DFT results

| compound | case | method | remark | C_Q(⁶⁷Zn) [MHz] |
|---|---|---|---|---|
| low-density amorphous InGaZnO4 (5.53 g/cm³) | Zn atom (bonded to 5 O at 1.91 to 2.16 Å), quenched, defect-free, sample ID 3 | HSE06 on r²SCAN geometries | such values missed their lab check; a learned potential made the glass | -9.7 |